We ran r²SCAN+rVV10 with HSE06 band edges on P-4m2 Si3Ge(112) [diamond structure (110)] on Pnma GeSe(001) and found that its valence band offset E$_v$(Si$_3$Ge) − E$_v$(GeSe) is 0.33 eV and its conduction band offset E$_c$(Si$_3$Ge) − E$_c$(GeSe) is -0.18 eV.